Crystal, Symmetry, Case, Method, Remark, Result
the aqueous equilibrium [Y(H2O)8]³⁺ + NO3⁻ ⇌ [Y(NO3)(H2O)7]²⁺ + H2O, -, "ligand, in any protonation state: nitrate", DLPNO-CCSD(T)/CBS//B3LYP-D4 plus ωB97M-V/SMD solvation with no outer waters, the same calculation in ωB97M-V/SMD missed its lab check; the method's mean absolute error on like measurements is 9.5 log units, log10 of the stability constant at 25 °C 3.1
Ir, Fm-3m, Cu on Ir's site at the top of the slip by 1/6[11-2] on (111), r2SCAN meta-GGA, -, "Bader charge of Cu at the site nearest the fault plane 0.38 e; d_min(Cu–X) at the site nearest the fault plane, X = any neighboring atom 2.67 Å; Bader charge of Cu far from the fault 0.40 e; nearest-neighbor distance of Cu far from the fault 2.711 Å; ΔV_rel at a site remote from the fault plane -1.9 Å³"
polar orthorhombic (Pca21) HfO2 with Y on 12.5% of the cation sites and F on 6.25% of the anion sites, -, "stress-free, one quasi-random Hf28Y4O60F4 cell, uniform polarization reversal with the polar and spacer layers swapping roles", HSE06 on r2SCAN+rVV10 geometries, another path to the same state is lower, calculated band gap E_g (at the transition state) 6.51 eV
"Ti(OMe)4 adsorbed on fluorinated α-Al2O3(0001), with 15.3 bridging F per nm²", -, "coverage 0.73 per nm², intact", r2SCAN+rVV10, -, deformation energy of the surface 0.03 eV; adsorbate distortion energy 0.04 eV; interaction energy of adsorbate and substrate frozen in their adsorbed geometries -0.63 eV; nonlocal dispersion contribution to the adsorption energy -0.41 eV
α-cristobalite SiO2(101) with 4.9 single silanols per nm², -, "band of the symmetric Ru-C stretch of CH bonded to two C and Ru (one mode per cell) at the reacting site after the step O-H* + RuCp2 → O-Ru(C5H5)* + CpH, 1.6 nm² cell", r2SCAN+rVV10, the product may have lower forms, average interatomic distance in the bonds that stretch 2.116 Å; Cartesian force constant of the bonded pair projected onto the bond axis 8.6 eV/Å²
gaseous FSO3H, -, name: fluorosulfonic acid, PBE0-D3(BJ)//ωB97X-D3(BJ), -, vertical ionization potential 12.69 eV; adiabatic ionization energy 11.89 eV
GaN, No. 186, "slip by 1/3[-12-10] on the (10-10) plane, d = 1.84 Å between the atomic planes on either side of the cut", r2SCAN meta-GGA, -, modulus of the Burgers vector for this slip 3.184 Å
scandium substituting for aluminum at the 180-degree domain wall on (21-30) in wurtzite AlN, -, "kinked IDB*, kink spacing 2½ cells, migrating by kink motion, charge state 0, one defect per 123 Å² of wall", HSE06 on r2SCAN+rVV10 geometries, not checked against measurements, domain-wall binding energy of the defect (positive = bound) 0.083 eV; abs(ΔE) between the two domains 0.000 eV
Σ3 (111)[1-10] symmetric tilt grain boundary in CsCl-type RhAl, -, -, r2SCAN meta-GGA, not checked against measurements, W_sep (work of separation) 3.26 J/m²
Ru(0001)-(2×2) with 0.25 ML of O in hcp sites, -, "surface O atom (bonded to Ru, and to Ti of the adsorbate; 0.8 Å above the adsorbate-free surface's top heavy atom) beside intact adsorbed TiCl4, at a coverage of 0.99/nm²", RPBE ΔSCF on r2SCAN+rVV10 geometries, "its lab check passed, but had no case like this; partly dissociated, with a bond stretched by over 18%; at best metastable, as a reacted form is lower; a bond of the surface opens", "O 1s BE (vs. E_F, one-point calibration to experiment) 529.74 eV"
clean Mo(110), -, "reaction BCl3 → BCl2* + Cl* (dissociative adsorption), slab model with a 1.12 nm² lateral cell", rev-vdW-DF2//r2SCAN+rVV10, r2SCAN+rVV10 missed its lab check on barriers, energy barrier measured from the adsorbed state 0.08 eV; ΔE_TS with reactants at infinite separation as reference -2.07 eV; ΔE‡_rev 0.96 eV
a-In-Ga-O (cation ratio In:Ga = 1:2), -, "Ga atom (bonded to 5 O at 1.83 to 2.19 Å), defect-free, melt-quenched sample 1", HSE06 on r2SCAN geometries, such values missed their lab check; a learned potential made the glass, ⁷¹Ga quadrupolar coupling constant C_Q 14.3 MHz
reaction Rh(C2H4)2(acac)(g) + 7 O2(g) → Rh(s) + 7 CO2(g) + 2 CO(g) + 15/2 H2(g), -, acac: acetylacetonate, CCSD(T) with measured sublimation enthalpies, -, reaction enthalpy at 298 K -28.38 eV
"amorphous Si3N4, surface groups: 4.3 NH2/nm² + 4.3 NH/nm²", -, "reaction Ru(tmm)(CO)3 → Ru(tmm)(CO)2* + CO (Ru(tmm)(CO)3 = tricarbonyl(trimethylenemethane)ruthenium) at a full inhibitor layer of dichlorodimethylsilane (bound by SiMe2Cl2 + H* → SiC2H6Cl* + HCl; 2.6 per nm²), less one molecule per cell,, cell footprint 1.16 nm², gas pressure set to 10 Pa", transition-state theory on ωB97M-V//r2SCAN+rVV10, not checked against measurements; an unconfirmed saddle; its edge-sharing tetrahedra may be unusually reactive; one patch of a glass that a learned potential made; the slab has a lower form; with estimated vibrations, "Arrhenius activation energy of the reaction from the adsorbed state at 250 °C 1.71 eV; lg(k/s⁻¹) for the reaction starting from the adsorbed state, 250 °C -3.0; log10 of the reverse rate constant in s⁻¹ at 250 °C 6.7; log10 of the reactive sticking probability at 250 °C -15.4"
Nb, Im-3m, -, DFT (PBEsol), not checked against measurements, ρλ at constant λ 3.84 ×10⁻¹⁶ Ω m²
amorphous In-Ga-Zn oxide (In:Ga:Zn = 1:4:1), -, "O atom (bonded to 1 In, 1 Ga and 1 Zn; 3.62 Å from the defect) at an O vacancy (charge +2; the missing O was bonded to 1 In and 2 Ga; nearest metals Ga at 2.6 Å, In at 2.7 Å, Ga at 3.1 Å, Ga at 3.3 Å and Zn at 3.4 Å)", r2SCAN meta-GGA, "not checked against measurements; a learned potential made the glass; includes a lasting rearrangement of the glass; without the cell's charged background, about 0.2 eV higher per unit of positive charge; with the core hole its sign may differ", initial-state contribution to the O 1s binding energy shift from the average over O atoms in the defect-free film -0.38 eV; initial-state ΔBE(O 1s) vs. the same atom without the defect -0.06 eV